compound, space group, system, functional, remark, result
Zr3InN, Cmcm, interstitial I, r2SCAN meta-GGA, -, binding energy of one added I atom -5.32 eV; volume that one added I atom takes up 44.0 Å³; change of the cell's net moment with one I atom added 0.00 μB
CaLu2O4, Pnma, point defect I_i, r2SCAN meta-GGA, with the framework broken, binding energy of one added I atom -6.59 eV
BaNiGe, Pnma, point defect I_i, r2SCAN meta-GGA, -, binding energy of one added I atom -0.63 eV; volume that one added I atom takes up 47.1 Å³; change of the cell's net moment with one I atom added 0.00 μB
LaNi2ZnAl4, Immm, point defect I_i, r2SCAN meta-GGA, "with one Al atom pushed out of its site, with the framework broken", binding energy of one added I atom -2.90 eV